DFT results

When an In atom (bonded to 6 O at 2.07 to 2.42 Å) in amorphous InGaZnO4 (defect-free, quenched sample 1) is calculated with r2SCAN with semicore states (remark: such values missed their lab check, which had only other elements; a learned potential made the glass), the ¹¹⁵In quadrupole coupling C_Q (eQV_zz/h) is 128 MHz.

When an In atom (neighbours O at 2.10, 2.12, 2.28, 2.32 and 2.34 Å; H at 1.82 Å; nearest metal In at 3.15 Å; 1.81 Å from the defect) at an O vacancy holding one H (charge -1; as H on metal; the missing O was bonded to 3 In and 1 Ga; nearest metals In at 1.8 Å, In at 2.4 Å, Ga at 2.6 Å, In at 3.5 Å and In at 3.6 Å) in amorphous In-Ga-Zn oxide (In:Ga:Zn = 2:1:1) is calculated with HSE06 on r2SCAN geometries (remark: such values missed their lab check, which had only other elements; a learned potential made the glass; it may ionize in a larger cell; metals trap two of the electrons, and in HSE06 such forms are almost never as stable as charge +1; includes a lasting rearrangement of the glass), the ¹¹⁵In quadrupole coupling C_Q (eQV_zz/h) is -294 MHz and the EFG asymmetry parameter η is 0.88.